BaLaSe2F (P4/nmm) / hybrid DFT (HSE06) / computed band gap 0.90 eV
Ba₂LaCu₅S₆ (C2/m) / DFT (r2SCAN) / distance to the next valence band 0.02 eV
TiVWIr (F4̄3m) / DFT (r2SCAN) / interband ε2 (3 eV) 24 / interband ε2 (5 eV) 17
LaMgCu₁₀ (Pmmm) / DFT (r2SCAN) / interband ε2 (0.5 eV) 127 / interband ε2 (0.75 eV) 76 / interband ε2 (1 eV) 45 / interband ε2 (1.25 eV) 31 / interband ε2 (1.5 eV) 19 / interband ε2 (2 eV) 12
PdAg5Au2 (Cm) / DFT (r2SCAN) / absorption of a small sphere in water (400 to 700 nm) 31 μm²/μm³ / absorption of a small sphere in water (700 to 1350 nm) 2.7 μm²/μm³
ScZr₇ (Fm3̄m) / DFT (r2SCAN) / mean Bader basin volume (Sc) 13.8 Å³ / mean Bader basin volume (Zr) 24.8 Å³
PuB₂C (R3̄m) / DFT (r2SCAN) / nearest neighbours (B–C) 1.49 Å / nearest neighbours (Pu–C) 2.47 Å
Ba₄In₂O (I4₁/amd) / DFT (r2SCAN) / bulk modulus 32 GPa
NiPa2O6 (Pnnm) / r2SCAN+U / nearest neighbours (Ni–O) 2.06 Å / nearest neighbours (Pa–O) 2.16 Å
Rb₄CrBr₆ (P4/mnc) / r2SCAN+U+rVV10 / quadrupole coupling size (Cr) 27.0 MHz / highest NQR line (Cr) 13.5 MHz
Ca₃ZrZn₄ (P4/mmm) / DFT (r2SCAN) / elastic constant (C11) 77.5 GPa / elastic constant (C12) 39.6 GPa / elastic constant (C13) 33.2 GPa / elastic constant (C33) 77.2 GPa / elastic constant (C44) 38.5 GPa / elastic constant (C66) 48.6 GPa
LaScSi₄ (Pbam) / DFT (r2SCAN) / unscreened plasma energy of free electrons 2.98 eV / least unscreened plasma energy over polarisations 2.32 eV / lowest plasmon 14.98 eV / plasmonic quality −ε1/ε2 at 633 nm 0.33 / sunlight absorbed by an opaque piece 36 % / daylight through a 10 nm film 22 %
Ba₂TiSe₃S (Immm) / r2SCAN+rVV10 / states at the Fermi level 0.033 per eV per atom
CsHg2AlS4 (I222) / r2SCAN+rVV10 / field gradient Vzz (Cs) 6.06 ×10²¹ V/m² / field gradient's asymmetry (Cs) 0.09 / quadrupole coupling size (Cs) 0.503 MHz / highest NQR line (Cs) 0.108 MHz / field gradient Vzz (Al) -0.23 ×10²¹ V/m² / field gradient's asymmetry (Al) 0.65
CsKTl₂Br₄ (P2/m) / r2SCAN+rVV10 / formation energy -1.44 eV/atom
Y₄CoAg (C2/c) / DFT (r2SCAN) / volume 26.1 Å³/atom
SrHfS₃ (P2₁/m) / r2SCAN with spin–orbit coupling / valence spin splitting 0.00 meV / valence spin splitting coefficient α 0.00 eV Å / conduction spin splitting 0.00 meV / conduction spin splitting coefficient α 0.00 eV Å
InTi₂Br₈ (C2/m) / hybrid DFT (HSE06) / sizes of the largest moments within atomic spheres (Ti) 0.72 μB / sizes of the largest moments within atomic spheres (In) 0.22 μB
LaSnGe (Cmcm) / DFT (r2SCAN) / permittivity at 633 nm (ε1) 0.06 / permittivity at 633 nm (ε2) 14
Mn₂Pt₃Cu₃ (Pmmm) / DFT (r2SCAN) / bulk modulus 180 GPa
Sr₂TeCl₂ (P3̄m1) / r2SCAN with spin–orbit coupling / r2SCAN gap with the coupling 3.21 eV
Ba2ZnIn (P4/mmm) / DFT (r2SCAN) / mean Bader charge (Ba) 1.09 e / mean Bader charge (Zn) -0.92 e / mean Bader charge (In) -1.27 e
Sr₃Ac₂UN₆ (C2/m) / DFT (r2SCAN) / electron mass (at 8° from [101]) 2.3 m_e / electron mass (along b) 2.8 m_e / electron mass (at 7° from [10−1]) 3.4 m_e
Cs₂Cd₂SnTe₄ (C2/m) / r2SCAN+rVV10 / distance to the next valence band 0.85 eV
Cs₂KCmF₆ (P1̄) / DFT (r2SCAN) / mean Bader charge (Cs) 0.92 e / mean Bader charge (K) 0.89 e / mean Bader charge (Cm) 2.26 e / mean Bader charge (F) -0.83 e
pseudobrookite-type CoTi₂O₅ / r2SCAN+U shifted to the HSE06 gap / refractive index at 589 nm (along a) 2.26 / refractive index at 589 nm (along b) 2.38 / refractive index at 589 nm (along c) 2.25
ScIn₅ (Cmmm) / DFT (r2SCAN) / plasma frequency 5.87 eV / rms Fermi velocity 7.75 ×10⁵ m/s / resistivity times mean free path 12.0 ×10⁻¹⁶ Ω m² / lowest plasma frequency 5.56 eV / highest plasma frequency 6.25 eV / resistivity times mean free path along best axis 11.1 ×10⁻¹⁶ Ω m²
TiPdPtZn (F-43m) / DFT (r2SCAN) / permittivity at 633 nm (ε1) -1.4 / permittivity at 633 nm (ε2) 13
Rb₃PmEr₂S₆ (C2/m) / r2SCAN+rVV10 / electron mass (along b) 0.49 m_e / electron mass (along a) 0.49 m_e / electron mass (normal to the ab plane) 0.68 m_e
La₂MnCdAs₂O₂ (P4̄m2) / DFT (r2SCAN) / electron density of states mass 0.96 m_e / effective density of conduction states at 300 K 2.4e+19 per cm³ / distance to the next conduction band of its spin 0.27 eV / hole mass 1.1 m_e / hole density of states mass 5.4 m_e / effective density of valence states at 300 K 3.1e+20 per cm³
Ag₂CdSiTe₃S (Cm) / GW (G0W0@r2SCAN) / computed band gap 1.35 eV
Sc₅ZnSn₃ (P6₃/mcm) / DFT (r2SCAN) / mean Bader basin volume (Sc) 12.9 Å³ / mean Bader basin volume (Zn) 22.1 Å³ / mean Bader basin volume (Sn) 36.8 Å³